alpha-quartz SiO2 in P3221, As on Si's site next to Sn on Si's site, charge +1, atom: Sn with 4 O at 1.89 to 2.00 Å, part of the defect
functional: r2SCAN ΔSCF
remark: such values missed their lab check, which had only other elements
Sn 3d XPS chemical shift vs. Sn on the Si site (q = 0): 1.15 eV
initial-state contribution to the Sn 3d core-level shift relative to substitutional Sn on the Si site in charge state 0: 1.22 eV
Sn 3d XPS shift due to final-state effects (referenced to tin substituting for silicon in the 0 charge state): -0.07 eV

rutile SnO$_{2}$, Pt-for-Sn substitution, charge 0, atom: Sn with 6 O at 2.05 to 2.07 Å, 3.2 Å from the defect
functional: PBEsol ΔSCF on r2SCAN geometries
remark: such values missed their lab check, which had only other elements
change in tin 3d binding energy from its perfect-crystal value: -0.10 eV